| Compound | Case | Method | Remark | Result |
|---|---|---|---|---|
| gaseous Sb(OMe) | name: methoxoantimony | PBE0-D3(BJ)//ωB97X-D3(BJ) | not checked against measurements | vertical IE 7.91 eV; adiabatic ionisation energy 7.75 eV; E(neutral) − E(anion) with both at the neutral equilibrium geometry 1.02 eV; adiabatic electron affinity 1.13 eV; VDE of the anion 1.17 eV |
| gaseous La(NH2) | name: amidolanthanum | PBE0-D3(BJ)//ωB97X-D3(BJ) | not checked against measurements; not a one-electron transition, so may not be a spectrum's first strong band | vertical IE 5.25 eV |
| gaseous SbEtCl2 | name: dichloro(ethyl)antimony | PBE0-D3(BJ)//ωB97X-D3(BJ) | not checked against measurements | vertical IE 9.28 eV; adiabatic ionisation energy 8.91 eV; adiabatic electron affinity 1.59 eV; VDE of the anion 3.19 eV |
| gaseous InH2(OH) | name: dihydrido(hydroxo)indium | CCSD(T)//ωB97X-D3(BJ) | not checked against measurements | vertical IE 10.82 eV; adiabatic ionisation energy 9.86 eV; adiabatic electron affinity 0.58 eV; VDE of the anion 1.36 eV |
| gaseous ZnMe(NHtBu) | name: (tert-butylamido)(methyl)zinc | PBE0-D3(BJ)//ωB97X-D3(BJ) | not checked against measurements | vertical IE 7.69 eV; adiabatic ionisation energy 7.48 eV |
| gaseous PI3 | name: phosphorus triiodide | B2GP-PLYP-D3(BJ)//ωB97X-D3(BJ) | - | vertical IE 8.85 eV |
| gaseous Sn(OH)(dmamp) | name: (1-dimethylamino-2-methyl-2-propoxo)(hydroxo)tin | ωB97M-V//ωB97X-D3(BJ) | not checked against measurements | vertical IE 8.29 eV; adiabatic ionisation energy 7.79 eV; AEA with rearrangement upon electron attachment 0.01 eV; anion vertical detachment energy (after anion rearrangement) 1.07 eV |
| gaseous Ge(SH)4 | name: tetrakis(sulfanyl)germane | PBE0-D3(BJ)//ωB97X-D3(BJ) | not checked against measurements | vertical IE 9.11 eV; adiabatic ionisation energy 8.82 eV; adiabatic electron affinity 1.12 eV; VDE of the anion 2.50 eV |
| gaseous tmeda | name: tetramethylethylenediamine | ωB97M-V//ωB97X-D3(BJ) | - | vertical IE 8.14 eV; adiabatic ionisation energy 7.19 eV |
| gaseous Ru(O)H2 | name: dihydridooxoruthenium | PBE0-D3(BJ)//ωB97X-D3(BJ) | not checked against measurements | vertical IE 9.38 eV; adiabatic ionisation energy to the rearranged cation 7.94 eV; E(neutral) − E(anion) with both at the neutral equilibrium geometry 1.14 eV; adiabatic electron affinity 1.57 eV; VDE of the anion 1.98 eV |
| gaseous BMe2I | name: iododimethylborane | ωB97M-V//ωB97X-D3(BJ) | - | vertical IE 9.27 eV; adiabatic ionisation energy 9.08 eV |
| gaseous SiMe2(SMe) | name: (methanethiolato)dimethylsilicon | PBE0-D3(BJ)//ωB97X-D3(BJ) | not checked against measurements | vertical IE 7.12 eV; adiabatic ionisation energy 6.07 eV; E(neutral) − E(anion) with both at the neutral equilibrium geometry 0.50 eV; adiabatic electron affinity 1.16 eV; VDE of the anion 1.86 eV |
| gaseous GeCl4 | name: germanium tetrachloride | ωB97M-V//ωB97X-D3(BJ) | - | vertical IE 12.06 eV |
| gaseous SeHPh | name: hydrido(phenyl)selenium | r2SCAN-D4//ωB97X-D3(BJ) | not checked against measurements | vertical IE 7.98 eV; adiabatic ionisation energy 7.93 eV |
| gaseous B(NH2)3 | name: triaminoborane | B2GP-PLYP-D3(BJ)//ωB97X-D3(BJ) | - | vertical IE 9.08 eV |
| gaseous CClBrI2 | name: bromochlorodiiodomethane | CCSD(T)//ωB97X-D3(BJ) | - | vertical IE 9.31 eV |
| gaseous Si(nPr)Cl | name: chloro(propyl)silicon | r2SCAN-D4//ωB97X-D3(BJ) | not checked against measurements | vertical IE 8.34 eV; adiabatic ionisation energy 7.86 eV; E(neutral) − E(anion) with both at the neutral equilibrium geometry 0.84 eV; VDE of the anion 1.26 eV |
| gaseous WCl5(NCO) | name: pentachloro(isocyanato)tungsten | B2GP-PLYP-D3(BJ)//ωB97X-D3(BJ) | not checked against measurements | vertical IE 10.94 eV; adiabatic ionisation energy 9.95 eV; E(neutral) − E(anion) with both at the neutral equilibrium geometry 3.68 eV; adiabatic electron affinity 3.92 eV; VDE of the anion 4.01 eV |
| gaseous MoO2Cl2(SMe2) | name: dichloro(dimethyl sulfide)dioxomolybdenum | ωB97M-V//ωB97X-D3(BJ) | not checked against measurements | vertical IE 10.12 eV; adiabatic ionisation energy to the rearranged cation 8.28 eV; E(neutral) − E(anion) with both at the neutral equilibrium geometry 1.90 eV; adiabatic electron affinity 2.46 eV; VDE of the anion 2.82 eV |
| gaseous Cu(NMe2) | name: (dimethylamido)copper | r2SCAN-D4//ωB97X-D3(BJ) | not checked against measurements | vertical IE 6.98 eV; E(neutral) − E(anion) with both at the neutral equilibrium geometry 0.92 eV; adiabatic electron affinity 0.98 eV; VDE of the anion 1.14 eV |
| gaseous V(O)Me | name: methyloxovanadium | CCSD(T)//ωB97X-D3(BJ) | not checked against measurements; spin-contaminated | vertical IE 7.96 eV |
| gaseous GaClI2 | name: chlorodiiodogallium | B2GP-PLYP-D3(BJ)//ωB97X-D3(BJ) | - | vertical IE 9.83 eV |
| gaseous GeMe(OH)2 | name: dihydroxo(methyl)germanium | r2SCAN-D4//ωB97X-D3(BJ) | not checked against measurements | vertical IE 8.05 eV; adiabatic ionisation energy 7.03 eV; E(neutral) − E(anion) with both at the neutral equilibrium geometry 0.95 eV; adiabatic electron affinity 1.72 eV; VDE of the anion 2.32 eV |
| gaseous S(O)H2 | name: dihydridooxosulfur | PBE0-D3(BJ)//ωB97X-D3(BJ) | - | vertical IE 10.10 eV |